{"formula": "diamond cubic silicon", "sg": "Fd-3m", "case": "tin-nitrogen pair (Sn_{Si}–N_{i}), charge +1, Cs symmetry, local vibrational mode: the 3rd highest of 3, mostly of atoms other than the defect's N", "xc": "r2SCAN", "remark": "the structure may be metastable in r2SCAN", "mode KE fraction on one Si (1.76 Å from defect N)": 0.35, "mode KE fraction on one Si (1.75 Å from defect N)": 0.29, "mode KE fraction on one Si (1.71 Å from defect N)": 0.15, "proportion of the vibrational mode's kinetic energy localised on the nitrogen of the defect": 0.02}
{"formula": "α-quartz silica", "case": "boron-nitrogen pair (B_{Si}–N_{O}), charge +1, C1 symmetry, local vibrational mode: the highest of 3", "xc": "r2SCAN", "proportion of the vibrational mode's kinetic energy localised on the boron of the defect": 0.64, "proportion of the vibrational mode's kinetic energy carried by an O neighbour 1.33 Å away from the B of the defect (greater share of 2 such neighbours)": 0.17, "mode kinetic energy fraction on O at 1.33 Å from the defect B atom (lower value of 2 such neighbors)": 0.16, "angle of the mode eigenvector to the crystallographic c axis at the defect's boron atom [degrees]": 78}
{"formula": "4H-SiC", "sg": "P63mc", "case": "C on Si's site next to a vacancy of Si, 4H polytype, charge -1, Cs symmetry, local vibrational mode: the 2nd highest of 3, in a phonon gap", "xc": "r2SCAN", "remark": "the ground state's spin is unsure", "fraction of the mode's kinetic energy on one C atom 1.68 Å from the defect C (larger fraction of 2 such atoms)": 0.40, "proportion of the vibrational mode's kinetic energy localised on the carbon of the defect": 0.17, "fraction of the mode's kinetic energy on a C atom 1.68 Å from the defect C (smaller fraction of 2 such atoms)": 0.17, "squared amplitude of the mode's normalized mass-weighted eigenvector on one C atom 1.71 Å from the defect's C": 0.03}
{"formula": "monoclinic HfO2", "sg": "P21/c", "case": "Sn on Hf's site next to interstitial N, charge -1, at a 3-fold site of O, C1 symmetry, local vibrational mode: the only one, mainly a stretch of O-N", "xc": "r2SCAN", "proportion of the vibrational mode's kinetic energy localised on the nitrogen of the defect": 0.55, "modal KE fraction (O neighbour, 1.45 Å from defect N)": 0.42}